When Sr₃MnRuO₇ in Cmcm is calculated with r2SCAN, the formation energy from the elements is -2.46 eV/atom.

When Gd₇FeSc₈O₁₆ in R3̄m is calculated with r2SCAN, the formation energy from the elements is -2.91 eV/atom.

When scheelite-type BaWO4 in I41/a is calculated with HSE06, the formation energy from the elements is -2.69 eV/atom. In the lab, it shows a formation enthalpy of -402 kcal/mol, or -2.91 eV/atom (298 K).

When ZnMn₂Te₄ in Fd3̄m is calculated with r2SCAN, the formation energy from the elements is -0.47 eV/atom.